* amorphous In-Ga-Zn oxide (In:Ga:Zn = 3:1:1), In atom (bonded to 6 O; 3.99 Å from the defect) at an O vacancy with one H 2.1 Å away (charge -1; as H on metal; the missing O was bonded to 1 In and 3 Zn; the metals nearest to the vacant site are Zn at 1.6 Å, Zn at 1.9 Å, In at 2.0 Å, Zn at 2.7 Å and Zn at 3.3 Å): LAK on r2SCAN geometries (remark: such values missed their lab check, which had only other elements; a learned potential made the glass; it may ionize in a larger cell; metals trap two of the electrons, and in HSE06 such forms are almost never as stable as charge +1) C_Q(¹¹⁵In) 136 MHz
* amorphous ternary oxide containing indium and zinc in a mole ratio of 5 to 1, In atom (bonded to 6 O; 2.62 Å from the defect) at an O vacancy holding two H (charge +2; as one H on metal and a hydroxyl; the missing O was bonded to 2 In and 1 Zn; nearest metals Zn at 1.9 Å, In at 2.3 Å, In at 2.5 Å, Zn at 2.7 Å and In at 3.4 Å): HSE06 on r2SCAN geometries (remark: such values missed their lab check, which had only other elements; a learned potential made the glass) C_Q(¹¹⁵In) -337 MHz